## cubic GaAs, Ga vacancy complexed with antisite As on the Ga sublattice (V_Ga–As_Ga), in its lowest form at each charge
HSE06 results
remark: a charge isn't stable at this strain
(-1/-2) charge transition level above the VBM at +1.5% hydrostatic volume change: 1.193 eV
thermodynamic transition level -1/-2 above the valence band edge for +2% biaxial strain on (001), in the most stable defect orientation: 1.038 eV

## anatase (TiO2), Cu substitutional on Ti (Cu_Ti), in its lowest form at each charge
HSE06 results
remark: an unsure charge correction; the supercell may bias an open shell's anisotropy; not checked against measurements
(-1/-2) charge transition level above the VBM at +1.5% hydrostatic volume change: 1.585 eV
CTL (-1/-2) referenced to the valence band edge, +2% in-plane biaxial strain on (001): 1.588 eV
ε(-1/-2) − E_VBM under [100] uniaxial stress at +1% strain: 1.651 eV

## 4H-SiC (P6_3mc, #186), C vacancy complexed with a F substitutional on C (V_C–F_C), in its lowest form at each charge
HSE06 results
remark: not checked against measurements
(0/-1) charge transition level above the VBM at +1.5% hydrostatic volume change: 2.223 eV
CTL (0/-1) referenced to the valence band edge, +2% in-plane biaxial strain on (001): 2.076 eV
ε(0/-1) − E_VBM for the lowest-energy orientation under [100] uniaxial stress at +1% strain: 2.193 eV

## rhombohedral LaAlO3, oxygen–lanthanum divacancy (V_O–V_La), in its lowest form at each charge
HSE06 results
remark: rough, as the host's stress is far from linear; the supercell may bias an open shell's anisotropy; a charge isn't stable at this strain; not checked against measurements
(0/-1) charge transition level above the VBM at +1.5% hydrostatic volume change: 0.526 eV
ε(0/-1) − E_VBM for the lowest-energy orientation under [100] uniaxial stress at -1% strain: 0.444 eV

## diamond cubic Si (Fd-3m, #227), F at an interstitial site complexed with a vacancy (F_i–V_Si), in its lowest form at each charge
HSE06 results
remark: it may have changed its form
(+1/0) charge transition level above the VBM at +1.5% hydrostatic volume change: 0.430 eV
thermodynamic transition level +1/0 above the valence band edge for -2% biaxial strain on (001), in the most stable defect orientation: 0.282 eV
ε(+1/0) − E_VBM for the lowest-energy orientation under [110] uniaxial stress at -1% strain: 0.237 eV
ε(+1/0) − E_VBM for the lowest-energy orientation under [110] uniaxial stress at +1% strain: 0.346 eV

## Ga1 In1 O4 Zn1 (P2/m, #10), W substitutional on Ga (W_Ga), with its cations ordered, in its lowest form at each charge
HSE06 results
remark: the supercell may bias an open shell's anisotropy; a charge isn't stable at this strain; not checked against measurements
(+2/+1) charge transition level above the VBM at +1.5% hydrostatic volume change: 3.029 eV
CTL (+2/+1) referenced to the valence band edge, +2% in-plane biaxial strain on (001): 2.940 eV

## zinc-blende InP (F-43m), N on P's site next to interstitial H, in its lowest form at each charge
HSE06 results
remark: a charge isn't stable at this strain
(+1/0) charge transition level above the VBM at +1.5% hydrostatic volume change: 1.308 eV
thermodynamic transition level +1/0 above the valence band edge for +2% biaxial strain on (001), in the most stable defect orientation: 1.185 eV

## monoclinic ZrO2 (P21/c), C on O's site next to C on O's site, in its lowest form at each charge
HSE06 results
remark: the supercell may bias an open shell's anisotropy; its two charges lie on unlike sites or axes; a charge isn't stable at this strain; not checked against measurements
(+1/0) charge transition level above the VBM at +1.5% hydrostatic volume change: 3.569 eV

## wurtzite GaN (P6_3mc, #186), Au at an interstitial site (Au_i), in its lowest form at each charge
HSE06 results
remark: a charge isn't stable at this strain; not checked against measurements
(+1/0) charge transition level above the VBM at +1.5% hydrostatic volume change: 3.159 eV
CTL (+1/0) referenced to the valence band edge, -2% in-plane biaxial strain on (001): 3.466 eV

## α-quartz SiO2, F at an interstitial site complexed with a N substitutional on O (F_i–N_O), in its lowest form at each charge
HSE06 results
remark: the supercell may bias an open shell's anisotropy; not checked against measurements
(0/-1) charge transition level above the VBM at +1.5% hydrostatic volume change: 4.392 eV
CTL (0/-1) referenced to the valence band edge, +2% in-plane biaxial strain on (001): 4.269 eV
ε(0/-1) − E_VBM for the lowest-energy orientation under [100] uniaxial stress at -1% strain: 4.492 eV
ε(0/-1) − E_VBM for the lowest-energy orientation under [100] uniaxial stress at +1% strain: 4.392 eV

## wurtzite AlN (P6_3mc, #186), Si substitutional on Al complexed with an O substitutional on N (Si_Al–O_N), in its lowest form at each charge
HSE06 results
remark: a charge isn't stable at this strain; not checked against measurements
(0/-1) charge transition level above the VBM at +1.5% hydrostatic volume change: 5.551 eV
CTL (0/-1) referenced to the valence band edge, +2% in-plane biaxial strain on (001): 5.443 eV
ε(0/-1) − E_VBM for the lowest-energy orientation under [100] uniaxial stress at +1% strain: 5.561 eV

## Cu2 O1 (Pn-3m, #224), H at an interstitial site complexed with a Cl substitutional on O (H_i–Cl_O), in its lowest form at each charge
HSE06 results
remark: the supercell may bias an open shell's anisotropy; a charge isn't stable at this strain; not checked against measurements
(0/-1) charge transition level above the VBM at +1.5% hydrostatic volume change: 1.990 eV

## Hf1 O4 Zr1 (Pc, #7), Si substitutional on Hf complexed with a N substitutional on O (Si_Hf–N_O), an ordered alloy, in its lowest form at each charge
HSE06 results
remark: the supercell may bias an open shell's anisotropy; its two charges lie on unlike sites or axes; not checked against measurements
(+2/-1) charge transition level above the VBM at +1.5% hydrostatic volume change: 2.183 eV
CTL (+2/-1) referenced to the valence band edge, -2% in-plane biaxial strain on (001): 2.259 eV
CTL (+2/-1) referenced to the valence band edge, +2% in-plane biaxial strain on (001): 2.200 eV
ε(+2/-1) − E_VBM under [100] uniaxial stress at +1% strain: 2.235 eV

## CuAu-type InGaAs2, gallium–arsenic divacancy (V_Ga–V_As), an ordered alloy, in its lowest form at each charge
HSE06 results
remark: a charge isn't stable at this strain; not checked against measurements
(0/-2) charge transition level above the VBM at +1.5% hydrostatic volume change: 0.536 eV
CTL (0/-2) referenced to the valence band edge, +2% in-plane biaxial strain on (001): 0.651 eV

## baddeleyite-type HfO2, Mg substitutional on Hf complexed with a C substitutional on O (Mg_Hf–C_O), in its lowest form at each charge
HSE06 results
remark: the supercell may bias an open shell's anisotropy; a charge isn't stable at this strain; not checked against measurements
(+2/+1) charge transition level above the VBM at +1.5% hydrostatic volume change: 3.526 eV
CTL (+2/+1) referenced to the valence band edge, +2% in-plane biaxial strain on (001): 3.560 eV